DFT results

According to DFT (PBE), monoclinic K3Mn2O8Si2 (C2) has an enthalpy of formation of -2.09 eV atom⁻¹.
According to r2SCAN meta-GGA, tetragonal Be2C2Si (P42/nmc) has a mean atomic volume of 8.2 Å3/atom.